Simulation summary

Compound & Symmetry & System & Functional & Electron effective mass m* [m_0] \\
\hline
Cs$_3$TaO$_8$ & No. 121 & biaxial ε$_∥$ = +1.5%, (110) plane & DFT (LDA) & 1.13 \\
TaSbO5 & P2/m & - & DFT-PBEsol & 0.29 \\